Relaxed structures from a DFT study of Ca on Zr's site next to Ta on Zr's site in ZrO2 (P21/c)

They can include metastable forms and reference structures, such as a clean host or a free molecule. Learned potentials proposed many of the starting structures, and made any amorphous part.

A periodic cell (CaO96TaZr46, charge -1), relaxed in HSE06:
144
Lattice="-4.2653 -10.3944 -5.2491 4.2653 -10.3944 5.2491 -11.1837 5.1972 5.2491" pbc="T T T"
Zr -3.372 -10.178 -3.737
O -4.962 -9.065 -2.721
O -4.501 -11.73 -2.478
O -4.48 -6.547 -2.512
O -7.756 -9.484 -1.852
O -2.605 -14.684 -1.839
O -2.613 -9.502 -1.838
O -2.636 -4.345 -1.822
Zr -6.05 -10.615 -1.52
Zr -6.041 -5.411 -1.531
Zr -3.82 -13.21 -1.1
Zr -8.955 -8.01 -1.102
Zr -3.813 -8.022 -1.1
O -2.196 -17.304 -0.808
O -7.255 -12.098 -0.795
O -2.119 -12.091 -0.79
O -12.383 -6.907 -0.8
O -7.243 -6.902 -0.796
O -2.1 -6.921 -0.793
O -5.383 -14.335 -0.117
O -0.242 -14.308 -0.132
O -10.52 -9.131 -0.132
O -5.387 -9.135 -0.11
O -0.229 -9.135 -0.115
O -10.515 -3.934 -0.118
O -5.395 -3.938 -0.111
O -0.228 -3.946 -0.12
O -0.162 -19.413 -0.012
O -4.931 -11.664 0.134
O -10.061 -6.46 0.123
O -4.912 -6.466 0.114
O -3.055 -13.885 0.79
O -8.198 -8.688 0.788
O -3.061 -8.696 0.791
O -13.282 -3.53 0.784
O -8.202 -3.483 0.801
O -3.073 -3.517 0.838
Zr -1.321 -17.986 1.1
Zr -6.504 -12.779 1.104
Zr -1.341 -12.775 1.093
Zr -11.644 -7.575 1.089
Zr -6.492 -7.575 1.094
Zr -1.351 -7.59 1.098
Zr -11.638 -2.379 1.106
Zr -6.493 -2.378 1.099
Zr -1.345 -2.375 1.071
Zr -4.24 -15.374 1.533
Zr 0.897 -15.363 1.523
Zr -9.405 -10.175 1.53
Zr -4.264 -10.179 1.532
Zr 0.905 -10.183 1.508
Zr -9.4 -4.977 1.529
Zr -4.254 -4.988 1.53
Zr 0.917 -4.961 1.513
Zr -4.246 0.215 1.525
O -2.539 -16.478 1.83
O -7.694 -11.287 1.836
O -2.553 -11.292 1.834
O -12.829 -6.098 1.839
O -7.681 -6.078 1.817
O -2.507 -6.09 1.843
O -7.696 -0.888 1.828
O -2.546 -0.87 1.83
O -5.812 -14.25 2.508
O -0.679 -14.261 2.49
O -10.978 -9.054 2.504
O -5.829 -9.058 2.507
O -0.74 -9.035 2.521
O -10.963 -3.861 2.514
O -5.815 -3.862 2.505
O -0.664 -3.893 2.506
O -5.819 1.336 2.476
O -5.35 -16.925 2.748
O -0.221 -11.718 2.74
O -10.502 -6.529 2.742
O -5.357 -6.541 2.731
O -5.364 -1.329 2.744
O -10.511 -11.681 2.763
O -5.37 -11.725 2.755
O -0.169 -6.603 2.816
O -10.513 -1.332 2.758
O -8.622 -14.7 3.423
O -3.491 -14.698 3.422
O -8.642 -9.498 3.408
O -3.505 -9.509 3.42
O 1.508 -9.346 3.398
O -8.641 -4.306 3.422
O -3.498 -4.328 3.437
O -8.647 0.912 3.404
Zr -6.931 -15.806 3.727
Zr -12.093 -10.602 3.72
Zr -6.936 -10.609 3.733
Zr -1.79 -10.614 3.705
Zr -12.087 -5.421 3.715
Zr -6.929 -5.42 3.718
Zr -1.783 -5.416 3.733
Zr -12.089 -0.22 3.727
Zr -6.949 -0.211 3.714
Zr -9.837 -8.013 4.148
Ta 0.448 -8.023 4.142
Zr -9.875 2.422 4.134
Zr -9.836 -13.218 4.156
Zr -4.693 -13.208 4.155
Zr 0.48 -13.207 4.173
Zr -4.701 -8.013 4.153
Zr -9.837 -2.817 4.159
Zr -4.695 -2.825 4.154
O -8.114 -6.928 4.417
O 2.127 -12.205 4.513
O -8.138 -12.081 4.47
O -2.985 -12.102 4.455
O -2.977 -6.908 4.455
O -8.136 -1.693 4.45
O -6.255 -9.13 5.133
O -1.056 -9.08 5.071
O -6.267 -3.931 5.115
O -5.8 -6.449 5.328
O -5.801 -11.656 5.376
O -11.008 -11.62 5.358
O -0.678 -11.63 5.373
O -10.975 -6.46 5.352
O -0.637 -6.475 5.367
O -10.962 -1.269 5.395
O -5.803 -1.263 5.371
O -10.876 3.87 5.454
O -9.088 -8.705 6.031
O -3.921 -8.691 6.034
O 1.178 -8.65 5.982
O -9.078 -3.481 6.04
O -3.93 -3.49 6.034
O -9.059 1.676 6.027
Zr -2.234 -7.557 6.351
Zr -7.382 -7.541 6.359
Zr -7.359 -2.373 6.354
Zr -5.147 -10.16 6.784
Zr -5.153 -4.986 6.784
O -8.636 -6.104 6.965
O -8.588 -11.303 7.085
O -3.388 -6.063 7.066
O -8.575 -0.896 7.092
O -6.606 -3.767 7.715
O -6.741 -9.078 7.758
O -6.137 -6.592 7.896
Ca -7.806 -5.358 8.982

A periodic cell (CaO96TaZr46, charge -2, net moment 1 μB), relaxed in HSE06:
144
Lattice="-4.2653 -10.3944 -5.2491 4.2653 -10.3944 5.2491 -11.1837 5.1972 5.2491" pbc="T T T"
Zr -3.366 -10.183 -3.731
O -4.947 -9.072 -2.715
O -4.486 -11.723 -2.472
O -4.481 -6.55 -2.513
O -2.61 -14.694 -1.831
O -7.765 -9.501 -1.834
O -2.598 -9.503 -1.83
O -2.637 -4.362 -1.816
Zr -6.049 -10.617 -1.522
Zr -6.04 -5.415 -1.539
Zr -3.81 -13.209 -1.097
Zr -8.96 -8.015 -1.1
Zr -3.81 -8.027 -1.099
O -2.086 -17.327 -0.816
O -7.255 -12.102 -0.794
O -2.099 -12.088 -0.784
O -12.383 -6.912 -0.804
O -7.242 -6.91 -0.806
O -2.092 -6.931 -0.798
O -5.38 -14.319 -0.125
O -0.244 -14.307 -0.127
O -0.203 -9.152 -0.094
O -10.524 -9.137 -0.123
O -5.393 -9.135 -0.112
O -0.227 -3.959 -0.115
O -10.511 -3.937 -0.119
O -5.401 -3.945 -0.114
O -0.149 -19.428 -0.013
O -4.93 -11.658 0.134
O -10.062 -6.464 0.121
O -4.917 -6.469 0.107
O -3.049 -13.875 0.795
O -8.204 -8.682 0.795
O -3.071 -8.694 0.791
O -13.274 -3.533 0.787
O -8.205 -3.477 0.805
O -3.078 -3.517 0.838
Zr -1.318 -17.993 1.087
Zr -6.502 -12.778 1.101
Zr -1.32 -12.748 1.1
Zr -11.648 -7.578 1.092
Zr -6.491 -7.579 1.09
Zr -1.344 -7.585 1.102
Zr -11.632 -2.381 1.103
Zr -6.491 -2.374 1.096
Zr -1.347 -2.374 1.072
Zr -4.239 -15.365 1.524
Zr 0.901 -15.366 1.523
Zr -9.408 -10.178 1.532
Zr -4.258 -10.178 1.538
Zr -9.397 -4.98 1.526
Zr -4.264 -4.988 1.523
Zr 0.902 -4.972 1.518
Zr -4.248 0.225 1.521
Ta 0.889 -10.152 1.556
O -2.537 -16.473 1.817
O -7.692 -11.284 1.829
O -2.565 -11.301 1.844
O -12.82 -6.097 1.844
O -7.677 -6.072 1.803
O -2.546 -6.097 1.832
O -7.694 -0.878 1.825
O -2.545 -0.886 1.835
O -5.811 -14.252 2.504
O -0.675 -14.256 2.492
O -5.835 -9.059 2.505
O -0.815 -9.055 2.499
O -10.972 -9.047 2.504
O -10.962 -3.862 2.519
O -5.824 -3.861 2.503
O -0.669 -3.868 2.507
O -5.825 1.339 2.506
O -5.349 -16.929 2.747
O -0.207 -11.72 2.728
O -10.496 -6.527 2.743
O -5.363 -6.543 2.727
O -0.216 -6.528 2.741
O -10.505 -1.337 2.75
O -5.37 -1.333 2.745
O -10.507 -11.684 2.758
O -5.374 -11.729 2.754
O 1.43 -9.536 3.342
O -8.621 -14.703 3.425
O -3.493 -14.703 3.424
O -8.646 -9.511 3.412
O -3.523 -9.522 3.435
O -8.639 -4.316 3.416
O -3.508 -4.323 3.432
O -8.654 0.9 3.417
Zr -6.93 -15.811 3.721
Zr -12.082 -10.611 3.729
Zr -6.935 -10.608 3.732
Zr -1.774 -10.603 3.71
Zr -12.071 -5.42 3.73
Zr -6.928 -5.422 3.717
Zr -1.789 -5.411 3.718
Zr -12.082 -0.225 3.723
Zr -6.95 -0.213 3.717
Zr 0.428 -8.01 4.134
Zr -9.881 2.421 4.14
Zr -9.836 -13.218 4.16
Zr -4.687 -13.206 4.154
Zr 0.482 -13.21 4.169
Zr -9.838 -8.011 4.153
Zr -4.704 -8.014 4.155
Zr -9.836 -2.826 4.157
Zr -4.699 -2.823 4.154
O -8.096 -6.951 4.393
O -2.978 -6.916 4.446
O -8.132 -1.715 4.446
O 2.151 -12.238 4.494
O -8.125 -12.093 4.463
O -2.981 -12.106 4.457
O -6.259 -9.135 5.132
O -1.128 -9.123 5.141
O -6.265 -3.932 5.113
O -5.794 -6.444 5.325
O -5.796 -11.656 5.375
O -0.659 -11.653 5.369
O -10.953 -11.622 5.366
O -10.927 -6.453 5.361
O -0.667 -6.443 5.371
O -10.95 -1.278 5.372
O -5.808 -1.266 5.373
O -10.874 3.866 5.457
O -9.085 -8.717 6.028
O 1.219 -8.694 6.027
O -9.089 -3.509 6.041
O -3.931 -3.489 6.036
O -9.064 1.684 6.036
O -3.943 -8.671 6.052
Zr -2.229 -7.568 6.348
Zr -7.398 -7.522 6.357
Zr -7.37 -2.382 6.355
Zr -5.152 -10.155 6.785
Zr -5.153 -4.99 6.786
O -8.657 -6.097 6.905
O -8.576 -11.304 7.082
O -3.391 -6.06 7.065
O -8.576 -0.897 7.083
O -6.609 -3.768 7.717
O -6.742 -9.075 7.763
O -6.142 -6.589 7.9
Ca -7.824 -5.358 8.963

A periodic cell (CaO96TaZr46, charge -1), relaxed in DD-r2SCAN (20.6% exact exchange):
144
Lattice="-4.2734 -10.3983 -5.2344 4.2734 -10.3983 5.2344 -11.1317 5.1992 5.2344" pbc="T T T"
Zr -3.379 -10.187 -3.726
O -4.965 -9.065 -2.707
O -4.489 -11.736 -2.477
O -4.47 -6.552 -2.511
O -2.623 -14.715 -1.811
O -7.757 -9.512 -1.826
O -2.631 -9.532 -1.809
O -2.657 -4.376 -1.791
Zr -6.037 -10.614 -1.516
Zr -6.027 -5.408 -1.526
Zr -3.814 -13.209 -1.096
Zr -8.935 -8.008 -1.098
Zr -3.807 -8.02 -1.097
O -2.18 -17.334 -0.826
O -7.217 -12.129 -0.816
O -2.096 -12.121 -0.808
O -2.077 -6.95 -0.813
O -12.332 -6.935 -0.818
O -7.207 -6.93 -0.814
O -5.374 -14.343 -0.11
O -0.248 -14.318 -0.124
O -10.496 -9.137 -0.124
O -5.378 -9.141 -0.103
O -0.236 -9.141 -0.107
O -0.234 -3.952 -0.111
O -10.493 -3.937 -0.111
O -5.386 -3.942 -0.104
O -0.169 -19.426 -0.01
O -4.908 -11.666 0.127
O -10.024 -6.461 0.116
O -4.889 -6.466 0.108
O -3.06 -13.864 0.811
O -8.189 -8.666 0.808
O -3.068 -8.672 0.812
O -13.26 -3.505 0.805
O -8.193 -3.459 0.821
O -3.084 -3.483 0.862
Zr -1.314 -17.998 1.097
Zr -6.478 -12.789 1.101
Zr -1.331 -12.784 1.091
Zr -11.605 -7.583 1.087
Zr -6.467 -7.583 1.093
Zr -1.34 -7.597 1.095
Zr -11.597 -2.385 1.102
Zr -6.467 -2.385 1.096
Zr -1.335 -2.38 1.068
Zr -4.223 -15.385 1.528
Zr 0.899 -15.376 1.52
Zr -9.372 -10.184 1.526
Zr -4.247 -10.188 1.528
Zr 0.91 -10.19 1.506
Zr -9.368 -4.984 1.525
Zr -4.235 -4.993 1.526
Zr 0.918 -4.97 1.511
Zr -4.228 0.211 1.52
O -2.506 -16.459 1.804
O -7.645 -11.266 1.808
O -2.518 -11.268 1.808
O -12.768 -6.076 1.813
O -7.634 -6.055 1.792
O -2.473 -6.065 1.814
O -7.647 -0.863 1.801
O -2.51 -0.842 1.8
O -5.792 -14.254 2.507
O -0.674 -14.262 2.491
O -10.944 -9.056 2.504
O -5.808 -9.059 2.507
O -0.732 -9.032 2.522
O -10.928 -3.861 2.513
O -5.795 -3.862 2.504
O -0.66 -3.889 2.506
O -5.799 1.339 2.476
O -5.317 -16.934 2.733
O -10.463 -11.689 2.75
O -5.336 -11.732 2.741
O -0.201 -11.723 2.728
O -10.454 -6.534 2.729
O -5.323 -6.545 2.718
O -10.465 -1.335 2.744
O -5.329 -1.332 2.729
O -0.147 -6.608 2.801
O -8.601 -14.73 3.435
O -3.485 -14.73 3.434
O -8.621 -9.527 3.421
O -3.499 -9.537 3.433
O 1.499 -9.377 3.414
O -3.492 -4.355 3.449
O -8.621 -4.333 3.435
O -8.624 0.887 3.416
Zr -6.895 -15.808 3.716
Zr -12.042 -10.602 3.71
Zr -6.9 -10.608 3.723
Zr -1.768 -10.612 3.697
Zr -12.037 -5.418 3.706
Zr -6.894 -5.417 3.71
Zr -1.761 -5.414 3.722
Zr -12.039 -0.214 3.718
Zr -6.911 -0.206 3.704
Zr -9.796 -13.219 4.144
Zr -4.664 -13.208 4.143
Zr -9.794 -8.011 4.138
Zr -4.672 -8.011 4.142
Ta 0.462 -8.024 4.131
Zr -9.794 -2.813 4.148
Zr -4.666 -2.821 4.142
Zr -9.831 2.426 4.124
Zr 0.493 -13.206 4.159
O -8.077 -12.112 4.435
O -2.939 -12.133 4.42
O -8.054 -6.958 4.384
O -2.933 -6.936 4.42
O -8.077 -1.719 4.415
O 2.164 -12.241 4.471
O -6.225 -9.135 5.126
O -1.041 -9.084 5.064
O -6.236 -3.935 5.107
O -10.948 -11.627 5.337
O -10.914 -6.461 5.333
O -0.604 -6.477 5.344
O -5.755 -6.45 5.309
O -5.757 -1.262 5.35
O -5.755 -11.658 5.355
O -0.646 -11.632 5.351
O -10.902 -1.268 5.372
O -10.817 3.875 5.431
O -9.056 -8.682 6.039
O -3.903 -8.67 6.038
O 1.18 -8.629 5.985
O -9.048 -3.455 6.044
O -3.912 -3.467 6.038
O -9.026 1.698 6.033
Zr -2.201 -7.566 6.333
Zr -7.333 -7.55 6.343
Zr -7.312 -2.38 6.337
Zr -5.106 -10.169 6.766
Zr -5.113 -4.992 6.766
O -8.561 -6.076 6.922
O -8.518 -11.281 7.044
O -3.334 -6.041 7.025
O -8.505 -0.873 7.053
O -6.698 -9.078 7.743
O -6.565 -3.768 7.699
O -6.083 -6.597 7.872
Ca -7.747 -5.359 8.958

A periodic cell (CaO96TaZr46, charge -2, net moment 1 μB), relaxed in DD-r2SCAN (20.6% exact exchange):
144
Lattice="-4.2734 -10.3983 -5.2344 4.2734 -10.3983 5.2344 -11.1317 5.1992 5.2344" pbc="T T T"
Zr -3.371 -10.192 -3.721
O -4.95 -9.073 -2.702
O -4.475 -11.73 -2.472
O -4.47 -6.556 -2.511
O -2.626 -14.725 -1.804
O -7.766 -9.53 -1.807
O -2.616 -9.533 -1.802
O -2.656 -4.392 -1.786
Zr -6.035 -10.616 -1.517
Zr -6.026 -5.412 -1.534
Zr -3.803 -13.209 -1.093
Zr -8.938 -8.013 -1.096
Zr -3.804 -8.026 -1.096
O -2.065 -17.359 -0.834
O -7.217 -12.133 -0.814
O -2.078 -12.118 -0.802
O -2.069 -6.961 -0.818
O -12.332 -6.939 -0.82
O -7.206 -6.937 -0.823
O -5.371 -14.328 -0.117
O -0.248 -14.317 -0.119
O -0.208 -9.157 -0.085
O -10.5 -9.143 -0.115
O -5.384 -9.141 -0.105
O -0.231 -3.964 -0.106
O -10.488 -3.941 -0.112
O -5.391 -3.949 -0.108
O -0.155 -19.44 -0.01
O -4.906 -11.661 0.127
O -10.025 -6.464 0.115
O -4.894 -6.469 0.102
O -3.054 -13.857 0.814
O -8.194 -8.66 0.815
O -3.076 -8.671 0.812
O -13.251 -3.508 0.809
O -8.195 -3.455 0.823
O -3.087 -3.484 0.861
Zr -1.31 -18.006 1.085
Zr -6.476 -12.788 1.098
Zr -1.311 -12.76 1.098
Zr -11.608 -7.586 1.091
Zr -6.466 -7.587 1.089
Zr -1.334 -7.592 1.099
Zr -11.591 -2.387 1.101
Zr -6.465 -2.381 1.093
Zr -1.336 -2.379 1.07
Zr -4.222 -15.377 1.52
Zr 0.904 -15.379 1.521
Zr -9.375 -10.186 1.529
Zr -4.241 -10.187 1.534
Zr -9.365 -4.987 1.523
Zr -4.245 -4.993 1.519
Zr 0.905 -4.98 1.515
Zr -4.231 0.219 1.517
Ta 0.896 -10.159 1.557
O -2.504 -16.456 1.791
O -7.644 -11.263 1.803
O -2.534 -11.282 1.818
O -12.759 -6.075 1.819
O -7.629 -6.05 1.779
O -2.512 -6.072 1.804
O -7.646 -0.856 1.8
O -2.511 -0.86 1.807
O -5.791 -14.255 2.504
O -0.669 -14.261 2.493
O -5.814 -9.059 2.505
O -10.937 -9.049 2.505
O -0.806 -9.05 2.5
O -10.927 -3.862 2.519
O -5.804 -3.861 2.503
O -0.664 -3.866 2.506
O -5.805 1.342 2.506
O -5.315 -16.937 2.734
O -10.459 -11.692 2.746
O -5.34 -11.736 2.741
O -0.191 -11.73 2.717
O -10.448 -6.532 2.732
O -5.329 -6.547 2.715
O -0.196 -6.532 2.728
O -10.456 -1.34 2.737
O -5.335 -1.336 2.732
O -8.599 -14.732 3.437
O -3.486 -14.734 3.436
O 1.421 -9.567 3.353
O -8.625 -9.538 3.425
O -3.515 -9.55 3.446
O -3.502 -4.35 3.445
O -8.617 -4.342 3.427
O -8.631 0.877 3.428
Zr -6.894 -15.812 3.711
Zr -12.031 -10.611 3.72
Zr -6.9 -10.607 3.723
Zr -1.752 -10.603 3.701
Zr -12.019 -5.417 3.722
Zr -6.892 -5.419 3.709
Zr -1.767 -5.408 3.709
Zr -12.032 -0.22 3.714
Zr -6.913 -0.208 3.708
Zr -9.795 -13.219 4.148
Zr -4.658 -13.206 4.143
Zr -9.793 -8.008 4.144
Zr -4.675 -8.013 4.144
Zr 0.443 -8.01 4.123
Zr -9.792 -2.823 4.148
Zr -4.669 -2.82 4.142
Zr -9.836 2.426 4.129
Zr 0.497 -13.208 4.155
O -8.065 -12.123 4.43
O -2.937 -12.135 4.424
O -8.038 -6.978 4.362
O -2.934 -6.943 4.412
O -8.073 -1.738 4.414
O 2.187 -12.273 4.455
O -6.228 -9.141 5.125
O -1.112 -9.13 5.134
O -6.232 -3.936 5.106
O -0.628 -11.655 5.348
O -10.893 -11.627 5.346
O -10.871 -6.451 5.345
O -5.75 -6.445 5.307
O -0.636 -6.445 5.35
O -5.749 -11.658 5.354
O -10.89 -1.277 5.352
O -5.761 -1.265 5.352
O -10.815 3.871 5.434
O -9.051 -8.696 6.035
O 1.221 -8.673 6.031
O -9.05 -3.489 6.042
O -3.912 -3.467 6.04
O -9.029 1.707 6.041
O -3.924 -8.651 6.055
Zr -2.197 -7.576 6.331
Zr -7.348 -7.531 6.342
Zr -7.322 -2.389 6.338
Zr -5.11 -10.165 6.767
Zr -5.113 -4.995 6.768
O -8.582 -6.077 6.868
O -8.505 -11.283 7.042
O -3.337 -6.04 7.026
O -8.506 -0.874 7.044
O -6.698 -9.076 7.749
O -6.566 -3.769 7.702
O -6.088 -6.593 7.877
Ca -7.765 -5.36 8.94

A periodic cell (CaO96TaZr46, charge -1), relaxed in r2SCAN:
144
Lattice="-4.2817 -10.4501 -5.2588 4.2817 -10.4501 5.2588 -11.1779 5.2251 5.2588" pbc="T T T"
Zr -3.388 -10.234 -3.746
O -4.982 -9.11 -2.722
O -4.499 -11.795 -2.489
O -4.479 -6.585 -2.521
O -2.631 -14.792 -1.814
O -7.783 -9.563 -1.83
O -2.638 -9.583 -1.813
O -2.664 -4.401 -1.795
Zr -6.054 -10.671 -1.521
Zr -6.045 -5.439 -1.531
Zr -3.829 -13.28 -1.103
Zr -8.967 -8.052 -1.106
Zr -3.82 -8.065 -1.104
O -2.185 -17.423 -0.834
O -7.242 -12.192 -0.825
O -2.102 -12.186 -0.818
O -12.375 -6.973 -0.826
O -7.231 -6.967 -0.822
O -2.083 -6.988 -0.821
O -5.397 -14.415 -0.112
O -0.252 -14.391 -0.125
O -10.537 -9.183 -0.126
O -5.401 -9.188 -0.105
O -0.24 -9.188 -0.109
O -10.534 -3.958 -0.113
O -5.408 -3.963 -0.105
O -0.238 -3.972 -0.113
O -0.174 -19.524 -0.014
O -4.921 -11.723 0.129
O -10.056 -6.492 0.117
O -4.903 -6.497 0.11
O -3.073 -13.93 0.82
O -8.219 -8.706 0.816
O -3.08 -8.712 0.821
O -13.309 -3.519 0.814
O -8.223 -3.474 0.829
O -3.096 -3.496 0.871
Zr -1.317 -18.084 1.104
Zr -6.501 -12.849 1.108
Zr -1.335 -12.844 1.099
Zr -11.645 -7.616 1.095
Zr -6.489 -7.616 1.1
Zr -1.345 -7.63 1.102
Zr -11.638 -2.392 1.11
Zr -6.489 -2.392 1.103
Zr -1.34 -2.387 1.075
Zr -4.242 -15.458 1.532
Zr 0.898 -15.447 1.525
Zr -9.409 -10.231 1.53
Zr -4.265 -10.234 1.533
Zr 0.909 -10.236 1.51
Zr -9.405 -5.004 1.53
Zr -4.255 -5.014 1.531
Zr 0.917 -4.99 1.516
Zr -4.247 0.218 1.524
O -2.517 -16.537 1.808
O -7.674 -11.319 1.812
O -2.528 -11.321 1.812
O -12.815 -6.103 1.816
O -7.664 -6.083 1.796
O -2.484 -6.092 1.818
O -7.677 -0.865 1.805
O -2.521 -0.843 1.802
O -5.82 -14.324 2.518
O -0.682 -14.332 2.501
O -10.989 -9.101 2.515
O -5.835 -9.103 2.517
O -0.741 -9.078 2.532
O -10.974 -3.879 2.524
O -5.823 -3.88 2.515
O -0.669 -3.908 2.516
O -5.827 1.346 2.487
O -5.336 -17.019 2.747
O -0.201 -11.782 2.742
O -10.491 -6.568 2.743
O -5.342 -6.578 2.731
O -5.348 -1.339 2.743
O -5.354 -11.791 2.754
O -10.501 -11.749 2.763
O -0.149 -6.643 2.814
O -10.502 -1.342 2.758
O -8.656 -9.578 3.442
O 1.502 -9.43 3.434
O -8.66 0.889 3.437
O -8.638 -14.807 3.456
O -3.502 -14.806 3.455
O -3.515 -9.587 3.453
O -8.656 -4.358 3.455
O -3.509 -4.38 3.47
Zr -6.923 -15.891 3.736
Zr -12.088 -10.66 3.73
Zr -6.927 -10.666 3.742
Zr -1.777 -10.669 3.716
Zr -12.082 -5.45 3.725
Zr -6.921 -5.449 3.729
Zr -1.77 -5.445 3.742
Zr -12.085 -0.22 3.738
Zr -6.939 -0.211 3.723
Ta 0.459 -8.067 4.149
Zr -9.874 2.435 4.141
Zr -9.838 -13.288 4.162
Zr -4.688 -13.279 4.16
Zr 0.489 -13.276 4.177
Zr -9.836 -8.056 4.155
Zr -4.696 -8.056 4.159
Zr -9.836 -2.832 4.165
Zr -4.689 -2.84 4.159
O -2.955 -12.196 4.436
O -8.089 -6.994 4.401
O -2.95 -6.973 4.437
O -8.111 -1.731 4.432
O 2.168 -12.304 4.488
O -8.111 -12.175 4.452
O -6.258 -9.181 5.149
O -1.053 -9.129 5.086
O -6.268 -3.956 5.13
O -5.779 -6.482 5.335
O -10.99 -11.685 5.364
O -5.778 -11.715 5.381
O -0.652 -11.689 5.377
O -10.956 -6.493 5.359
O -0.611 -6.508 5.37
O -10.944 -1.273 5.399
O -5.781 -1.267 5.376
O -10.86 3.897 5.455
O 1.176 -8.668 6.017
O -9.097 -8.721 6.072
O -3.925 -8.71 6.07
O -9.087 -3.471 6.077
O -3.934 -3.481 6.071
O -9.066 1.711 6.066
Zr -7.366 -7.583 6.374
Zr -2.215 -7.598 6.364
Zr -7.345 -2.387 6.368
Zr -5.135 -10.215 6.795
Zr -5.142 -5.013 6.795
O -8.599 -6.104 6.953
O -8.557 -11.333 7.072
O -3.356 -6.069 7.054
O -8.545 -0.875 7.082
O -6.604 -3.789 7.735
O -6.735 -9.122 7.779
O -6.112 -6.629 7.911
Ca -7.783 -5.39 8.999

A periodic cell (CaO96TaZr46, charge -2, net moment 1 μB), relaxed in r2SCAN:
144
Lattice="-4.2817 -10.4501 -5.2588 4.2817 -10.4501 5.2588 -11.1779 5.2251 5.2588" pbc="T T T"
Zr -3.38 -10.239 -3.74
O -4.966 -9.119 -2.716
O -4.483 -11.789 -2.483
O -4.479 -6.59 -2.522
O -2.635 -14.804 -1.806
O -7.79 -9.578 -1.813
O -2.622 -9.585 -1.805
O -2.664 -4.42 -1.787
Zr -6.052 -10.674 -1.522
Zr -6.043 -5.444 -1.539
Zr -3.817 -13.279 -1.1
Zr -8.971 -8.058 -1.103
Zr -3.817 -8.071 -1.103
O -2.071 -17.451 -0.844
O -7.242 -12.195 -0.821
O -2.079 -12.186 -0.812
O -12.377 -6.977 -0.829
O -7.232 -6.973 -0.831
O -2.071 -7.002 -0.828
O -5.393 -14.4 -0.119
O -0.253 -14.389 -0.12
O -10.541 -9.189 -0.117
O -5.406 -9.187 -0.106
O -0.203 -9.208 -0.083
O -10.53 -3.961 -0.113
O -5.414 -3.97 -0.109
O -0.236 -3.985 -0.107
O -0.16 -19.539 -0.013
O -4.919 -11.718 0.129
O -10.058 -6.496 0.118
O -4.907 -6.501 0.103
O -3.067 -13.922 0.824
O -8.224 -8.702 0.822
O -3.085 -8.713 0.818
O -13.301 -3.52 0.819
O -8.225 -3.471 0.832
O -3.099 -3.497 0.868
Zr -1.313 -18.092 1.092
Zr -6.499 -12.847 1.106
Zr -1.314 -12.819 1.106
Zr -11.65 -7.62 1.098
Zr -6.488 -7.62 1.096
Zr -1.338 -7.624 1.105
Zr -11.631 -2.394 1.108
Zr -6.488 -2.388 1.101
Zr -1.341 -2.387 1.077
Zr -4.24 -15.449 1.525
Zr 0.904 -15.45 1.527
Zr -9.412 -10.232 1.534
Zr -4.259 -10.233 1.54
Zr -9.402 -5.008 1.528
Zr -4.265 -5.013 1.523
Zr 0.904 -5.001 1.52
Zr -4.25 0.224 1.521
Ta 0.901 -10.205 1.56
O -2.515 -16.536 1.794
O -7.674 -11.315 1.808
O -2.543 -11.334 1.821
O -12.805 -6.101 1.823
O -7.661 -6.08 1.785
O -2.523 -6.098 1.807
O -7.676 -0.858 1.806
O -2.522 -0.862 1.811
O -5.82 -14.326 2.515
O -0.677 -14.327 2.505
O -10.984 -9.095 2.516
O -5.842 -9.104 2.517
O -0.81 -9.105 2.501
O -10.973 -3.881 2.531
O -5.832 -3.879 2.514
O -0.673 -3.884 2.516
O -5.832 1.348 2.516
O -5.335 -17.023 2.747
O -0.182 -11.783 2.725
O -10.485 -6.566 2.748
O -5.347 -6.58 2.727
O -0.202 -6.567 2.743
O -5.354 -1.342 2.745
O -10.496 -11.753 2.759
O -5.359 -11.796 2.755
O -10.492 -1.347 2.75
O -8.66 -9.587 3.447
O 1.43 -9.618 3.36
O -8.652 -4.367 3.448
O -8.666 0.878 3.45
O -8.637 -14.81 3.458
O -3.503 -14.811 3.456
O -3.53 -9.597 3.465
O -3.519 -4.373 3.464
Zr -6.922 -15.896 3.731
Zr -12.077 -10.668 3.74
Zr -6.926 -10.665 3.743
Zr -1.76 -10.662 3.72
Zr -6.919 -5.45 3.729
Zr -12.065 -5.448 3.742
Zr -1.778 -5.438 3.729
Zr -12.077 -0.226 3.734
Zr -6.942 -0.214 3.728
Zr 0.437 -8.054 4.138
Zr -9.88 2.433 4.146
Zr -9.837 -13.289 4.166
Zr -4.682 -13.277 4.16
Zr 0.492 -13.278 4.172
Zr -9.836 -8.053 4.162
Zr -4.699 -8.057 4.16
Zr -9.835 -2.84 4.161
Zr -4.693 -2.837 4.159
O -8.099 -12.186 4.446
O -2.953 -12.199 4.441
O -8.073 -7.012 4.385
O -2.95 -6.979 4.429
O -8.108 -1.753 4.435
O 2.19 -12.335 4.47
O -6.263 -3.956 5.129
O -6.265 -9.184 5.15
O -1.126 -9.175 5.153
O -5.768 -6.477 5.331
O -10.936 -11.684 5.373
O -5.773 -11.713 5.38
O -0.634 -11.714 5.373
O -10.905 -6.475 5.378
O -0.64 -6.477 5.376
O -10.93 -1.284 5.378
O -5.785 -1.27 5.378
O -10.858 3.893 5.458
O -9.095 -8.731 6.073
O -3.946 -8.693 6.086
O 1.22 -8.718 6.058
O -9.097 -3.511 6.084
O -3.935 -3.48 6.074
O -9.07 1.719 6.075
Zr -7.379 -7.563 6.37
Zr -2.211 -7.609 6.362
Zr -7.353 -2.394 6.371
Zr -5.14 -10.21 6.797
Zr -5.143 -5.016 6.796
O -8.642 -6.095 6.896
O -8.542 -11.333 7.069
O -3.361 -6.069 7.055
O -8.547 -0.877 7.073
O -6.607 -3.79 7.739
O -6.735 -9.119 7.784
O -6.126 -6.624 7.915
Ca -7.801 -5.39 8.984
